GGA-PBEsol gives Co8FeSe4S4 in I4/mmm (remark: doubtful: the cell and its end members may not have kept one structure) a ΔE_mix vs. Fm-3m FeCo8S8 and Fm-3m FeCo8Se8 of 25.55 meV per atom.